First-principles data

PW6B95-D3(BJ)//ωB97X-D3(BJ) run on gas-phase addition pathway from MoOCl3 + BCl3 to Mo(BCl2O)Cl4 (remark: not checked against measurements) finished: transition-state enthalpy at 298 K (relative to the separated reactants, doublet path, step 2 of 2) = -22.1 kJ/mol
r²SCAN-D4//ωB97X-D3(BJ) run on gas-phase reaction Rh(acac)(cod) + SiHCl3 = Rh(SiCl3)(cod) + acacH, Hacac: acetylacetone (enol), acac: acetylacetonate, cod: 1,5-cyclooctadiene (remark: not checked against measurements) finished: transition-state enthalpy at 298 K (relative to the separated reactants, singlet path, step 1 of 2) = 17.6 kJ/mol
ωB97M-V//ωB97X-D3(BJ) run on gas-phase ligand exchange NbH3Cp2 + AlH3 → NbH4Cp + AlH2Cp (remark: not checked against measurements) finished: transition-state enthalpy at 298 K (relative to the separated reactants, singlet path, step 1 of 2) = 76.0 kJ/mol
PBE0-D3(BJ)//ωB97X-D3(BJ) run on the gas-phase ligand exchange Ir(acac)(cod) + AlI3 → Ir(cod)I + Al(acac)I2, acac: acetylacetonate, cod: 1,5-cyclooctadiene (remark: not checked against measurements) finished: transition-state enthalpy at 298 K (relative to the separated reactants, singlet path, step 2 of 2) = -124.0 kJ/mol
r²SCAN-D4//ωB97X-D3(BJ) run on homogeneous gas reaction in which TiBr4 and TiCl4 swap ligands to yield TiBr3Cl and TiBrCl3 (remark: not checked against measurements) finished: transition-state enthalpy at 298 K (relative to the separated reactants, singlet path, step 1 of 2) = 18.5 kJ/mol
r²SCAN-D4//ωB97X-D3(BJ) run on the gas-phase ligand exchange Mo(CH2CHCH2)4 + BH3 → MoH(CH2CHCH2)3 + BH2CH2CHCH2 (remark: not checked against measurements) finished: transition-state enthalpy at 298 K (relative to the separated reactants, singlet path, step 1 of 2) = 37.2 kJ/mol
ωB97M-V//ωB97X-D3(BJ) run on the gas-phase ligand exchange TaH(CH3)2Cl2 + BH3 → TaH2(CH3)Cl2 + BH2CH3 (remark: not checked against measurements) finished: transition-state enthalpy at 298 K (relative to the separated reactants, singlet path, step 2 of 2) = -107.1 kJ/mol
r²SCAN-D4//ωB97X-D3(BJ) run on gas-phase silylation Ir(Me-amd)(CO)2 + Si2H6 → Ir(SiH3)(CO)2 + SiH3N(C(CH3)(NCH3))(CH3), Me-amd: N,N'-dimethylacetamidinate (remark: not checked against measurements) finished: transition-state enthalpy at 298 K (relative to the separated reactants, singlet path, step 2 of 2) = 4.3 kJ/mol
ωB97M-V//ωB97X-D3(BJ) run on gas-phase reaction MoH2Cp2 + Si(OCH3)(OSiH3)3 → MoH(OSi(OSiH3)3)Cp2 + CH4, second reactant: a molecular model of a methoxy group; surface modeled: silica (remark: not checked against measurements) finished: transition-state enthalpy at 298 K (relative to the separated reactants, singlet path, step 1 of 2) = 271.4 kJ/mol
PBE0-D3(BJ)//ωB97X-D3(BJ) run on reaction of W(NH2)2Cl4 with NH3 to form W(NH2)3Cl3 and HCl in the gas phase (remark: the same calculation in ωB97M-V missed its lab check on activation energies) finished: transition-state enthalpy at 298 K (relative to the separated reactants, singlet path, step 2 of 2) = -3.8 kJ/mol
PBE0-D3(BJ)//ωB97X-D3(BJ) run on homogeneous gas reaction in which MoOF4 and SiCl4 swap ligands to yield MoOClF3 and SiCl3F (remark: not checked against measurements; part of the path wasn't followed, so the barrier may be higher) finished: transition-state enthalpy at 298 K (relative to the separated reactants, singlet path) = 74.4 kJ/mol
ωB97M-V//ωB97X-D3(BJ) run on the gas-phase ligand exchange Rh(MeCp)(chd) + Al(CH3)3 → Rh(CH3)(chd) + Al(MeCp)(CH3)2, chd: 1,3-cyclohexadiene (remark: not checked against measurements) finished: transition-state enthalpy at 298 K (relative to the separated reactants, singlet path, step 1 of 2) = 58.8 kJ/mol